MgZr5N6 [C2/m] (wavelength: 633, thickness: 10) was studied in DFT-r2SCAN, where its reflectance contrast between polarisations at 633 nm equals 10 points.